| Compound | Symmetry | System | Theory | Remark | Result |
|---|---|---|---|---|---|
| gas-phase oxidative addition Rh(C2H4)2(acac) + N2H4 → Rh(C2H4)2(acac)(NH2)2 | - | acac: acetylacetonate | ωB97X-D3(BJ) | - | N–N distance of the broken bond in the product 2.89 Å; bond order (Mayer) of the cleaved nitrogen–nitrogen bond in the reaction product 0.00; product Rh-N bond length, shorter new bond 1.98 Å; MBO of the shorter newly formed Rh–N bond in the product 1.00; interatomic distance of the longer new Rh-N bond in the product 2.00 Å; MBO(Rh-N), longer new bond, product 1.04 |
| the reactant complex of the gas-phase oxidative addition WCp2 + N2H4 → W(NH2)2Cp2 | - | triplet | ωB97X-D3(BJ) | - | scissile N–N bond distance 1.43 Å; Mayer bond index of the scissile N–N bond 1.09; r(W–N) for the shorter of the bonds formed in the reaction 3.85 Å; Mayer bond order (MBO) of the shorter W–N bond made in the reaction 0.03; W–N distance for the longer bond formed in the reaction 4.01 Å; Mayer BO of the longer W-N bond created by the reaction 0.00 |
| the reactant complex of the gas-phase oxidative addition Ir(acac)(cod) + N2H4 → Ir(acac)(NH2)2(cod) | - | singlet; acac: acetylacetonate, cod: 1,5-cyclooctadiene | ωB97X-D3(BJ) | - | scissile N–N bond distance 1.43 Å; Mayer bond index of the scissile N–N bond 1.06; r(Ir–N) for the shorter of the bonds formed in the reaction 2.32 Å; Mayer bond order (MBO) of the shorter Ir–N bond made in the reaction 0.32; Ir–N distance for the longer bond formed in the reaction 3.21 Å; Mayer BO of the longer Ir-N bond created by the reaction 0.02 |
| NiSi | Pnma | N-N pair (N off-centre on a vacant Ni site), MnP type structure, 96-site supercell | r2SCAN | the two sharing one site, which wasn't tried, may be lower | pair separation r(N–N) for the most stable structure identified 2.60 Å |